Computed values

At the r2SCAN-D4/SMD//B3LYP-D4 level, aqueous Si-O bond rupture in the SiF3-OSi(NH2)3 cluster model of Si oxynitride with HF2⁻ as the etching species (microsolvated by 3 extra waters, 1 mol/L etchant, associative route) (remark: this method missed its lab check; no saddle was found, so a constrained structure stands in for it) shows a G(TS1) − G(separated reactants) for Si–O bond formation with H transfer at 25 °C of 20.3 kJ/mol.
At the ωB97M-V/C-PCM//B3LYP-D4 level, the cleavage of the Si-N bond in SiF3-N(SiH3)2 (a Si3N4 model cluster) by aqueous F⁻ (microsolvated by 3 extra waters, 1 mol/L etchant, associative route) (remark: this method missed its lab check; no saddle was found, so a constrained structure stands in for it; in ωB97M-V/SMD it lies below a neighboring minimum, so is no barrier from that side) shows a Gibbs free energy change at 25 °C from the separated reactants to transition state 1 (Si-F bond-forming step) of 38.9 kJ/mol.